{"formula": "YGeSi", "sg": "Cmcm", "xc": "r2SCAN", "V/N [Å³ per atom]": 20.9}
{"formula": "PtSi3P2", "sg": "P1", "xc": "r2SCAN", "V/N [Å³ per atom]": 17.1}
{"formula": "InAg2LiF6", "sg": "Fm-3m, no. 225", "xc": "r2SCAN", "ΔHf [eV/atom]": -2.19}
{"formula": "Mn2NiCl6", "sg": "Pnnm, no. 58", "xc": "r2SCAN+U+rVV10", "V/N [Å³ per atom]": 21.0}
{"formula": "MgBe5SiC4", "sg": "R3m", "xc": "HSE06", "computed band gap Eg [eV]": 0.14}
{"formula": "PdK2As2", "sg": "Cmcm, no. 63", "case": "start: r²SCAN", "xc": "G0W0@r2SCAN", "lowest direct QP gap from one-shot GW starting from r2SCAN [eV]": 1.31, "lowest direct bandgap relative to the fundamental bandgap (one-shot GW from r2SCAN) [eV]": 0.00}
{"formula": "PdS2O7", "sg": "P2_1/c, no. 14", "xc": "r2SCAN", "V/N [Å³ per atom]": 13.2}
{"formula": "NiBa4SbO8", "sg": "Cmmm, no. 65", "xc": "r2SCAN+U", "largest atomic magnetic moment [μ_B]": 1.22, "magnetization [T]": 0.00, "lowest energy among non-FM spin configurations, referenced to FM [meV per magnetic atom]": -14}
{"formula": "AlRu2Sc", "sg": "Fm-3m, no. 225", "xc": "r2SCAN", "ΔHf [eV/atom]": -0.60}
{"formula": "VCuF7", "sg": "P-1, no. 2", "xc": "r2SCAN+U", "largest atomic magnetic moment [μ_B]": 0.75, "magnetization [T]": 0.00}
{"formula": "IrTaBa2Se6", "sg": "P-3m1, no. 164", "xc": "HSEsol", "total magnetic moment per atom [μB/atom]": 0.00}
{"formula": "Sn4Rh", "sg": "R-3m, no. 166", "xc": "r2SCAN", "ΔHf [eV/atom]": -0.19}
{"formula": "CrKO2", "sg": "R-3m, no. 166", "xc": "r2SCAN+U", "crystal density [g/cm3]": 4.26}
{"formula": "BaZnSbF", "sg": "P4/nmm", "xc": "r2SCAN+rVV10", "ΔHf [eV/atom]": -2.03}
{"formula": "NbTi2Mg2N5", "sg": "P6_3mc, no. 186", "xc": "r2SCAN", "crystal density [g/cm3]": 5.15, "decomposition energy ΔEd (compound minus competing phases) [meV per atom]": 5, "atomization energy per atom [eV/atom]": 5.87, "density of states at the Fermi energy [per eV per atom]": 0.05}
{"formula": "HgPbO2F2", "sg": "Fdd2, no. 43", "xc": "r2SCAN", "total magnetic moment per atom [μB/atom]": 0.00}